Computed values

formula; space group; system; method; lowest optical phonon at the zone centre (negative if imaginary) [cm⁻¹]
MgFeNi2C; P4/mmm, #123; uniaxially strained by -0.5% along [100]; PBEsol; 110.1
Zr2RuGe; P2_1/m, #11; -; r²SCAN; 88.61